First-principles data

orthorhombic Ti3W (Cmmm) / PBEsol+DMFT / max. long-lived d moment (PM state) 0.399 Bohr magnetons / maximum equal-time d-shell moment 1.718 Bohr magnetons / m*/m_band 1.251
monoclinic AgNi4 (C2/m) / PBEsol+DMFT / max. long-lived d moment (PM state) 0.373 Bohr magnetons / maximum equal-time d-shell moment 1.045 Bohr magnetons / m*/m_band 2.588
tetragonal Pd5FeV2 (I4/mmm), with the lattice vectors of Co2FePd5 / PBEsol+DMFT / max. long-lived d moment (PM state) 2.749 Bohr magnetons / maximum equal-time d-shell moment 2.876 Bohr magnetons
cubic GaCu2Ti (Fm-3m) / PBEsol+DMFT / max. long-lived d moment (PM state) 0.151 Bohr magnetons / maximum equal-time d-shell moment 1.658 Bohr magnetons / m*/m_band 1.161
cubic GaRh2Li (Fm-3m), with the lattice vectors of LiRh2Al / PBEsol+DMFT / max. long-lived d moment (PM state) 0.076 Bohr magnetons / maximum equal-time d-shell moment 1.141 Bohr magnetons / m*/m_band 1.142
NbCo5 (Cmmm) / PBEsol+DMFT / max. long-lived d moment (PM state) 0.590 Bohr magnetons / maximum equal-time d-shell moment 1.738 Bohr magnetons / m*/m_band 1.864
rhombohedral Al3PdZr2 (R-3m) / PBEsol+DMFT / max. long-lived d moment (PM state) 0.005 Bohr magnetons / maximum equal-time d-shell moment 0.764 Bohr magnetons / m*/m_band 1.002
FeRh2In (P4/mmm) / PBEsol+DMFT / max. long-lived d moment (PM state) 3.006 Bohr magnetons / maximum equal-time d-shell moment 3.131 Bohr magnetons
ZrMoZn6 (P4/mmm) / PBEsol+DMFT / max. long-lived d moment (PM state) 0.306 Bohr magnetons / maximum equal-time d-shell moment 1.803 Bohr magnetons / m*/m_band 1.096
tetragonal Al4Co3Ir (P4/mmm) / PBEsol+DMFT / max. long-lived d moment (PM state) 0.195 Bohr magnetons / maximum equal-time d-shell moment 1.338 Bohr magnetons / m*/m_band 1.423
tetragonal ZnIr2V (P4/mmm) / PBEsol+DMFT / max. long-lived d moment (PM state) 0.274 Bohr magnetons / maximum equal-time d-shell moment 1.814 Bohr magnetons / m*/m_band 1.190
trigonal NbSi5C6 (P3m1) / PBEsol+DMFT / max. long-lived d moment (PM state) 0.164 Bohr magnetons / maximum equal-time d-shell moment 1.634 Bohr magnetons / m*/m_band 1.084